Computed values

Calculations on ScRuGe [#189] with PBEsol+DMFT yield a largest screened d-shell local moment in the paramagnetic phase of 0.090 μ_B, a largest instantaneous d-shell moment m_inst of 1.464 μ_B and a ratio of the quasiparticle effective mass to the band mass of 1.107.

Calculations on PdNi2AgSn2 [#65] with BEEF-vdW yield a volume of 19 Å^3/atom.